[r²SCAN] Ge₂HfNaOTaV₂(001) surface [P4/nmm, #129]: surface energy = 0.49 J/m2
[r²SCAN+rVV10] Cd₃HgTe₄(210) surface [P-43m, #215]: surface energy = 0.37 J/m2
[r²SCAN+U+rVV10] CuO₄Tc(01-12) surface [P3₁21, #152]: surface energy = 0.26 J/m2
[r²SCAN] Hf₁₆Mg₁₅N₃₂W(111) surface [Pmm2, #25] (remark: may be polar): surface energy = 4.98 J/m2
[r²SCAN] MgBeTe2 [I-42d], (100) surface: surface energy = 0.54 J/m2
[r²SCAN] AsHf₄Ir₂Pd₂SbSn₂(111) surface [C2, #5] (remark: may be polar): surface energy = 1.77 J/m2
[r²SCAN] Ag₁₅CuNbO₄₈Ta₁₅(110) surface [P1, #1]: surface energy = 1.07 J/m2
[r²SCAN] BiGa₂LaO₆(110) surface [Cmc2₁, #36]: surface energy = 1.13 J/m2
[r²SCAN] B₂C₂Pr(112) surface [P4/mbm, #127]: surface energy = 1.77 J/m2
[r²SCAN] AlInO₅Si(010) surface [Pnma, #62]: surface energy = 0.96 J/m2
[r²SCAN] LaMgPd(11-20) surface [P-62m, #189], alternate slab termination: surface energy = 0.99 J/m2
[r²SCAN+rVV10] Ba₂H₄Pd(110) surface [Pnma, #62] (remark: perhaps lowered by a distortion): surface energy = 0.59 J/m2